Calculated properties

## electron-induced heterolytic cleavage ZrCl2(NH2)2 → ZrCl(NH2)2⁺ + Cl⁻ in the gas phase
r2SCAN-D4//ωB97X-D3(BJ) results
remark: not checked against measurements
thermodynamic threshold energy at 0 K: 7.93 eV

## Ga2O3 in the amorphous phase, Ga atom (bonded to 5 O; 3.26 Å from the defect) at interstitial H (charge +1; as a hydroxyl; nearest metals Ga at 2.3 Å, Ga at 2.4 Å, Ga at 2.5 Å, Ga at 2.7 Å and Ga at 3.1 Å)
HSE06 on r2SCAN geometries results
remark: such values missed their lab check; a learned potential made the glass
C_Q (e²qQ/h) of ⁷¹Ga: -7.4 MHz

## LiCaPb (P-6m2), r2SCAN structure
r2SCAN + spin-orbit coupling results
average Fermi velocity: 4.00 ×10⁵ m/s

## gas-phase dissociation AlMe(NHMe) → Al(NHMe) + CH3
CCSD(T)//ωB97X-D3(BJ) results
remark: not checked against measurements
bond strength (BDE, 0 K): 1.65 eV

## the Σ3 (111)[1-10] symmetric tilt grain boundary in bcc W, pulled along its normal at 0 K with the lateral lattice held, 30-site bicrystal 4.5 Å across at its narrowest with boundaries 14 Å apart, 520 eV cutoff, strain counted from the clean bicrystal's length, tension positive
r2SCAN results
normal stress under 18% tensile strain: 42.6 GPa
normal stress under 21% tensile strain: 45.3 GPa
normal stress under 22.5% tensile strain: 46.2 GPa
normal stress under 23.25% tensile strain: 46.6 GPa

## reaction Ti(CH3)2Cp2* → Ti(CH3)2(Cp)* + (Cp)* on Si-terminated C54-TiSi2(111)
harmonic transition-state theory on optB88-vdW//rev-vdW-DF2 results
remark: the same calculation in rev-vdW-DF2 missed its lab check on barriers; the surface itself rearranges; a much lower path may exist; DFT didn't follow the whole path
log10 of the reverse rate constant in s⁻¹ at 300 °C, per site at unit coverages: 3.4

## BF3 adsorbed on β-Si3N4(0001) with 6.0 NH2 and 6.0 NH per nm², coverage 0.67 per nm², intact
r2SCAN+rVV10 results
Bader charge on the adsorbate (net, positive for electron loss): -0.12 e
vacuum level shift upon adsorption: 1.06 eV

## gadolinium-doped HfO2 in the polar Pca2_1 phase, Gd on 6.25% of cation sites with compensating V_O on 1.56% of O sites, (001) thin film under -1% biaxial strain, one quasirandom Hf30Gd2O63 supercell
r2SCAN+rVV10 results
remark: not checked against measurements
average clamped static dielectric constant: 20.5
static dielectric constant perpendicular to the film plane at constant strain: 21.9
mean electronic dielectric constant: 4.69
ε11^S (static, a = long axis): 18.2
strain-clamped static dielectric constant εbb: 21.4
polar-axis (c) static dielectric constant, strain-clamped: 21.9

## an O vacancy near the interface of amorphous HfO2 on amorphous InGaZn4O7, 4.3 Å into the amorphous HfO2 from interface 1, at a site bonded to 3 Hf, Fermi level at the VBM of amorphous InGaZn4O7, against O2 molecules
HSE06 results
remark: one site in one model; not converged with the cell's size; a lower structure may be missing; not checked against measurements
formation energy, charge state +2: -2.36 eV

## amorphous Al2O3 with 7.2 OH per nm², reaction [C2H3O2]* + Ru(EtCp)2 → EtCp* + [C2H3O2]Ru(EtCp)* (Ru(EtCp)2 = bis(ethylcyclopentadienyl)ruthenium) at a full inhibitor layer of acetic acid (bound by AcOH + OH* → C2H3O2* + H2O; 5.4 per nm²), 1.11 nm² cell, gas at 10 Pa
transition-state theory on optB88-vdW//r2SCAN+rVV10 results
remark: not checked against measurements; from a constrained structure, not a true saddle; one patch of a glass that a learned potential made; the reference layer relaxed to a lower form; the slab has a lower form; with estimated vibrations
log10 of the reactive sticking probability at 250 °C: -46.3

## amorphous InGaZnO4 of low density (5.53 g/cm³), Zn atom (bonded to 4 O; 2.42 Å from the defect) at interstitial H (charge -1; as a hydroxyl; nearest metals Zn at 2.3 Å, Zn at 2.4 Å, Ga at 3.0 Å, In at 3.0 Å and Zn at 3.0 Å)
LAK on r2SCAN geometries results
remark: such values missed their lab check; a learned potential made the glass; metals trap two of the electrons, and in HSE06 such forms are almost never as stable as charge +1; includes a lasting rearrangement of the glass; the sign means little, as η is near 1
⁶⁷Zn quadrupolar coupling constant C_Q: 3.8 MHz

## wurtzite gallium mononitride (No. 186), Fe interstitial, charge +3, spin 5/2, about C3v symmetry, nucleus: Ga with 4 N at 1.84 to 2.15 Å and 1 Fe at 2.43 Å, 2.43 Å from the atom with the most spin, mean of 3 alike
DD-PBE0 on HSE06 geometries results
remark: the isotropic part lacks core polarization
isotropic hf interaction constant a of ⁶⁹Ga: -19.7 MHz
⁶⁹Ga anisotropic hyperfine parameter b (A∥ = a + 2b): -0.50 MHz

## RuSi (Pm-3m), free-standing 0.73 nm thick (100) film, 5 atomic layers, both faces Si-terminated, 300 K, current along [010]
RPBE on rescaled r2SCAN geometries results
remark: not checked against measurements
conductance per unit width in the ballistic limit (Fermi energy shifted by -0.2 eV): 7.87 G₀/nm
conductance per unit width in the ballistic limit (Fermi energy shifted by -0.1 eV): 8.55 G₀/nm
conductance per unit width in the ballistic limit (Fermi energy shifted by +0.1 eV): 7.67 G₀/nm
conductance per unit width in the ballistic limit (Fermi energy shifted by +0.2 eV): 7.29 G₀/nm

## gas-phase dissociative ionization e⁻ + Te(iPr)F → TeF + iPr⁺ + 2 e⁻
B2GP-PLYP-D3(BJ)//ωB97X-D3(BJ) results
remark: not checked against measurements
thermodynamic threshold energy at 0 K: 9.47 eV

## the gas-phase dissociative electron attachment e⁻ + AlCl(OMe) → Al(OMe) + Cl⁻
ωB97M-V//ωB97X-D3(BJ) results
remark: not checked against measurements
thermodynamic threshold energy at 0 K: -0.78 eV

## Al substituting for Mo at the (112)[1-10] symmetric tilt grain boundary in C11b MoSi2, 2.44 solute atoms per nm²
r2SCAN results
nearest-neighbor Al-Si distance (shortest): 2.65 angstrom
segregation-induced normal expansion of the grain boundary, relative to the undecorated boundary: 0.13 angstrom

## gas-phase dissociative ionization e⁻ + nPrOH → CH2CH2OH + CH3⁺ + 2 e⁻, parent molecule: 1-propanol
PBE0-D3(BJ)//ωB97X-D3(BJ) results
thermodynamic threshold energy at 0 K: 13.68 eV

## CHCHCCHCHO* + O* → CCHCCHCHO* + OH* on Ru(0001)
rev-vdW-DF2 results
C-H bond length in the transition state (breaking bond): 1.49 angstrom
forming H-O bond distance at the TS: 1.27 angstrom
transition-state imaginary-mode wavenumber with immobile slab atoms, sign dropped: 1625 1/cm
q_ads(TS), net Bader charge: -1.80 e
ΔE_ZPE‡ for the forward reaction: -0.10 eV

## amorphous HfO2 with 6.7 OH per nm², tetrakis(dimethylamido)hafnium adsorbed on a full inhibitor layer of 1,3-dimethylimidazol-2-ylidene (bound by IMe + H* → C5H9N2*; 0.8 per nm²), 1.19 nm² cell, gas at 10 Pa
transition-state theory on optB88-vdW//r2SCAN+rVV10 results
remark: not checked against measurements; crowded by its periodic images; one patch of a glass that a learned potential made; with estimated vibrations
log10 of the equilibrium fractional coverage by the intact molecule at 250 °C, ignoring reactions: -2.1

## hydroxyl-covered anatase TiO2(001) with a terminal OH density of 4.7 × 10¹⁴ cm⁻², surface O atom (bonded to Ti; accepting an H bond from N, accepting 2 H bonds from O; 0.3 Å below the adsorbate-free surface's top heavy atom) beside reacted SiMe3(NMe2) (turned into C5H16NSi (with H from the slab, with no bond to the surface)), adsorbed at an areal density of 0.78/nm²
PBEsol ΔSCF on r2SCAN+rVV10 geometries results
remark: its lab check passed, but had no case like this; the real surface's full reconstruction is left out; other products may be lower
O 1s XPS binding energy referred to the vacuum level of the surface before adsorption and calibrated to a single measured peak: 535.47 eV
binding energy offset of the oxygen 1s photoemission peak from the substrate's own peak: -0.22 eV

## Ti2CN (No. 141), Si substituting for Ti, ordered alloy
optB86b-vdW on r2SCAN geometries results
remark: not checked against measurements
heat of solution of silicon (references: bulk Si and bulk Ti): 3.87 eV

## Pca21-phase HfO2 in which Ce fills adjacent cation planes normal to b in turn, on 12.5% of the cation sites, Hf28Ce4O64 cell at zero stress, most favorable ferroelectric switching path found without constraints in 32 formula units
r2SCAN results
remark: not checked against measurements
polarization switching barrier: 52.7 meV per formula unit

## gas-phase reaction Mo(MeCp)(CO)2(NO) + SiH(NH2)3 → MoH(CO)2(NO) + Si(NH2)3(cyclo[C(CH3)CHCHCHCH]), second reactant: a molecular model of a hydride on nitride; surface modeled: silicon nitride
PBE0-D3(BJ)//ωB97X-D3(BJ) results
remark: not checked against measurements; the saddle lies below the separated products; another of the model's groups binds in the highest saddle, which may lie too low
ΔH‡ (298 K, singlet path, vs. separated reactants): 136.7 kJ mol⁻¹

## isolated neutral Sr–Ta diatomic system, zero of energy at infinitely separated atoms, lowest electronic state obtained
scalar-relativistic PBE0 results
remark: not checked against measurements; lacks spin-orbit coupling, which matters here
V(r = 1.1 Å): 144.7 eV
V(r = 1.2 Å): 94.49 eV
V(r = 1.3 Å): 62.15 eV
V(r = 1.4 Å): 41.22 eV
V(r = 1.5 Å): 27.10 eV
V(r = 1.6 Å): 17.76 eV

## SiO2 on the polar faces of 4H-SiC, added C atom (bonded to 4 C at 1.66 to 1.67 Å; 6.4 Å into the 4H-SiC from the interface at the C face (000-1) of 4H-SiC) at C on Si's site (charge 0; 6.4 Å into the 4H-SiC from the interface at the C face (000-1) of 4H-SiC) in a stack
HSE06 ΔSCF results
remark: atoms' shifts narrowly missed their lab check; one small model of the interface
EB(C 1s) − ⟨EB⟩(C 1s inside defect-free 4H-SiC): 3.45 eV

## layered hexagonal (held flat) Al0.75Sc0.25N with B on 8.33% of the cation sites, clamped to the wurtzite phase's (0001) plane at -2% biaxial strain, one quasi-random Al32Sc12B4N48 cell
r2SCAN+rVV10 results
remark: the same calculation in HSE06 missed its lab check
calculated band gap (counting any defect levels): 2.42 eV

## (0001)-oriented wurtzite Al0.67Sc0.33N between shorted (001)-oriented vanadium electrodes, 8 cation planes thick, ordered alloy with zigzag chains of the rarer cation, bcc V strained to fit the film, single domain, at the interface that the polarization points toward
r2SCAN+rVV10 results
remark: not checked against measurements; the electrode is strained by up to 5.4%; an interface reacted
out-of-plane separation Δz between the film's outermost cations and the electrode's terminating plane: 2.18 angstrom
out-of-plane buckling of the electrode's atomic layer adjacent to the film: 0.33 angstrom
Bader charge summed over the near half of the electrode, per interface area: 5.56 e/nm²
mean N Bader charge (outermost N sites of the film): -2.12 e
maximum height of the film's N atoms above its outermost cation plane: 1.93 angstrom

## gaseous Ru(CO)3(NCMe)⁺, doublet, cation of: (acetonitrile)tricarbonylruthenium
ωB97X-D3(BJ) results
net Hirshfeld charge on the Ru atom: 0.38 e
lowest sum of C and O Hirshfeld charges within one carbonyl ligand: 0.07 e
Hirshfeld charge of the most positive CO ligand: 0.13 e
Hirshfeld charge on the acetonitrile ligand: 0.28 e
Hirshfeld Nα − Nβ for the Ru atom: 0.98
lowest net spin Nα − Nβ on one CO ligand (Hirshfeld partitioning): 0.00

## CaPd2Al3 (No. 191), geometry optimized at the r²SCAN level
r2SCAN + spin-orbit coupling + Boltzmann transport with a constant mean free path results
remark: the same calculation in r2SCAN missed its lab check
single-band carrier concentration at 295 K from the absolute value of the mean RH: 5.67 ×10²² cm⁻³
Hall mobility μH at 295 K per nanometer of mean free path: 0.611 cm²/(V s)

## magnesium- and zirconium-codoped wurtzite GaN, with 12.5% and 12.5% of cation sites occupied, respectively, cell and ions relaxed to zero stress, one Ga36Mg6Zr6N48 SQS cell, single ferroelectric domain
PBEsol results
remark: not checked against measurements
e33: 1.69 C/m²
e31: -0.56 C/m²
e15: -0.27 C/m²
clamped-film piezoelectric coefficient e31,f: -1.28 C/m²

## elemental iron (No. 229), (110) cleavage through a layer of substitutional Sn on Fe sites, tin sheet concentration 4.55/nm², equivalent to 1 in every 4 primitive planar cells, neutral supercell, split at an interlayer distance of 1.97 Å
PBEsol results
largest site magnetic moment with the two halves pulled rigidly apart by 2.2 Å: 2.54 μB
max. atomic magnetic moment (rigid cleavage, fully separated): 2.54 μB

## initially bare Cu(110), after adsorbing 22.3 H per nm², 0.72 nm² cell
RPBE//r2SCAN+rVV10 results
remark: r2SCAN+rVV10 missed its lab check on level shifts
vacuum level relative to the Fermi level: 5.48 eV
work function change relative to the unmodified surface: 1.19 eV